DFT results

Within PBEsol, RbBeSb (P-6m2) (remark: without LO-TO splitting) is found to have a highest zone-center phonon frequency of 495 cm-1.
Within rVV10, SnPtS2Se2 (P-3m1) (+2% biaxial strain in the (0001) plane) (remark: without LO-TO splitting) is found to have a highest zone-center phonon frequency of 285 cm-1.
LaPt2Al2 (P4/mmm) (on the lattice of LaPt2Zn2) was studied in r2SCAN (remark: without LO-TO splitting), where its highest zone-center phonon frequency equals 358 cm-1.
Within HSEsol, Pt5GaP (P4/mmm) (remark: without LO-TO splitting) is found to have a highest zone-center phonon frequency of 372 cm-1.
Within r2SCAN, ordered AlP0.25As0.75 (R3m) (+1% biaxial strain in the (0001) plane) (remark: without LO-TO splitting) is found to have a highest zone-center phonon frequency of 439 cm-1.
Within EAM (force field), hcp Ru (P63/mmc) (+3% uniaxial strain along [0001], other dimensions held) (remark: without LO-TO splitting) is found to have a highest zone-center phonon frequency of 348 cm-1.
TiIrRhIn (I-4m2) was studied in r2SCAN (remark: without LO-TO splitting), where its highest zone-center phonon frequency equals 241 cm-1.
Within PBEsol, CdMg2OTe2 (C222) (remark: without LO-TO splitting) is found to have a highest zone-center phonon frequency of 326 cm-1.